Formula; Symmetry; System; Functional; Net moment [μB/atom]
ReCo3; P63/mmc; on the lattice of ReIr3; optB88-vdW; 0.50